First-principles data

Crystal	Space group	Theory	Lifetime of delocalized positrons in the perfect lattice [ps]
Ga2Ti6C5	P-3m1, no. 164	two-component LDA	177
Ga3Mo2Ti3	P6_3/mcm, no. 193	two-component LDA	170